DFT results

[r²SCAN on r²SCAN+rVV10 geometries] amorphous InGaZnO4 with 6.9 OH per nm², Si atom (in C2H6Si; bonded to 2 C, and to 2 O of the surface) of the adsorbed product of the step O-H* + O-SiMe2(NMe2)* → (O)2SiMe2* + HNMe2 (earlier: SiMe2(NMe2)2 binds at O-H and loses NMe2 as HNMe2), coverage 0.86 per nm² (remark: one small patch, and a learned potential made the glass; the surface is metastable, as it has a lower form; the product may have lower forms): Bader charge of Si (ground state) = 3.02 e, Bader charge of Si (with the core hole, counting its charge) = 2.60 e, adsorbate's gain of Bader electrons with the core hole (which overstates the charge transfer) = 0.43
[r²SCAN] alpha-quartz SiO₂ (P3₂21, No. 154), interstitial Li atom, charge +1, atom: Si with 4 O at 1.59 to 1.64 Å and 1 Li at 2.55 Å, 2.6 Å from the defect: Bader charge of Si (ground state) = 3.22 e, change in the Bader charge of Si (from the perfect crystal) = -0.01 e
[r²SCAN on r²SCAN+rVV10 geometries] Si0.5Ge0.5(100), with OH on each dimer's Si and H on its Ge, on alternate sides of the row, surface Si atom (bonded to O and 2 Ge, and to O of the adsorbate; 1.2 Å below the adsorbate-free surface's top heavy atom) beside reacted O3 (split into 3 × O (on Si)), coverage 0.82 per nm² (remark: one random arrangement of the alloy; other products may be lower): Bader charge of Si (ground state) = 1.88 e, Bader charge of Si (with the core hole, counting its charge) = 1.40 e
[r²SCAN] 4H-SiC (P63mc), B on C's site next to interstitial F, 4H polytype, charge 0, on the C site with 4 Si at 1.89 Å: Bader charge of Si (one atom 2.0 Å from the defect's centre) = 2.60 e, Bader charge of Si (mean over 2 atoms 2.2 Å from the defect's centre) = 2.59 e, Bader charge of Si (one atom 2.3 Å from the defect's centre) = 2.84 e, Bader charge of C (mean over 2 atoms 2.9 Å from the defect's centre) = -2.71 e, Bader charge of C (mean over 2 atoms 3.0 Å from the defect's centre) = -2.74 e, Bader charge of C (one atom 3.1 Å from the defect's centre) = -2.76 e
[r²SCAN on r²SCAN+rVV10 geometries] bare Si(100), with buckled dimers (p(2×2)), surface Si atom (bonded to 3 Si, and to Br of the adsorbate; 0.3 Å below the adsorbate-free surface's top heavy atom) beside reacted HBr (split into Br (on Si) and H (on Si)), coverage 0.85 per nm² (remark: other products may be lower): Bader charge of Si (ground state) = 0.57 e, Bader charge of Si (with the core hole, counting its charge) = -0.73 e
[r²SCAN on r²SCAN+rVV10 geometries] Ir(111) surface with a 1/4 ML (2×2) oxygen overlayer in fcc hollow sites, Si atom (bonded to 2 H and 2 I, and to O of the surface) of intact adsorbed SiH2I2, coverage 0.98 per nm² (remark: at best metastable, as a reacted form is lower): Bader charge of Si (ground state) = 2.43 e, Bader charge of Si (with the core hole, counting its charge) = 1.48 e, adsorbate's gain of Bader electrons with the core hole (which overstates the charge transfer) = 0.75
[r²SCAN on r²SCAN+rVV10 geometries] TiN(111), with a full layer of O in the places of the next N, and H on one O in three, Si atom (in C3H9Si; bonded to 3 C, and to O of the surface) of the adsorbed product of the step O-H* + SiMe3(NMe2) → O-SiMe3* + HNMe2, coverage 1.08 per nm² (remark: an idealized termination; the product may have lower forms): Bader charge of Si (ground state) = 2.88 e
[r²SCAN on r²SCAN+rVV10 geometries] β-Si₃N₄(0001) (6.0 NH₂/nm², 6.0 NH/nm²), surface Si atom (bonded to 3 N, and to S of the adsorbate; 1.4 Å below the adsorbate-free surface's top heavy atom) beside reacted atomic S (turned into H2NS (with NH2 from the slab, on Si)), coverage 0.67 per nm² (remark: other products may be lower): Bader charge of Si (ground state) = 2.98 e, Bader charge of Si (with the core hole, counting its charge) = 2.62 e
[r²SCAN on r²SCAN+rVV10 geometries] bare CoSi2(111), ending in a Si-Co-Si trilayer, Si atom (in C6H16NSi; bonded to 2 H and N, and to Co and Si of the surface) of reacted SiH3(NiPr2) (split into C6H16NSi (on Co and Si) and H (on Co and Si)), coverage 0.91 per nm² (remark: other products may be lower): Bader charge of Si (ground state) = 2.04 e, Bader charge of Si (with the core hole, counting its charge) = 1.21 e, adsorbate's gain of Bader electrons with the core hole (which overstates the charge transfer) = 1.02
[r²SCAN on r²SCAN+rVV10 geometries] clean NiSi(010) (Pnma setting, b the shortest axis), surface Si atom (bonded to 4 Ni and Si, and to Cl of the adsorbate; 0.1 Å above the adsorbate-free surface's top heavy atom) beside reacted SiMe2Cl2 (split into C2H6ClSi (on Ni and Si) and Cl (on Si)), coverage 0.89 per nm² (remark: the thin slab distorts; the surface is metastable, as it has a lower form; other products may be lower): Bader charge of Si (ground state) = 0.83 e, Bader charge of Si (with the core hole, counting its charge) = 0.06 e
[r²SCAN on r²SCAN+rVV10 geometries] monoclinic HfO₂(1̄11) hydroxylated to 2.3 bridged and 2.3 terminal OH groups/nm², Si atom (bonded to 3 H and N, and to 2 O of the surface) of intact adsorbed trisilylamine, coverage 0.76 per nm²: Bader charge of Si (ground state) = 2.91 e, Bader charge of Si (with the core hole, counting its charge) = 2.33 e, adsorbate's gain of Bader electrons with the core hole (which overstates the charge transfer) = 0.41